1. Pm-3m ScPd3(100) on Pm-3m BaSnO3(100): r2SCAN+rVV10 with HSE06 band edges (remark: this method failed a lab check: a barrier's change between two metals on one substrate) electron barrier -0.582 eV, hole barrier 3.17 eV
2. LaSi2 on InAlP2(110): r2SCAN with HSE06 band edges (remark: this method failed a lab check: a barrier's change between two contacts on one III–V crystal; this method failed a lab check: a barrier's change between two nitrides or other such compounds on Si or Ge) electron barrier 1.19 eV, hole barrier 1.05 eV
3. t-ZrO₂(001)/PbS(100) interface: r2SCAN+rVV10 with HSE06 band edges valence offset (film less substrate) -3.78 eV, conduction offset (film less substrate) 1.47 eV
4. Pb(110) on an Ag₃PO₄(110) substrate: r2SCAN+rVV10 (remark: this method failed a lab check: work of separation) work of separation 1.16 J/m²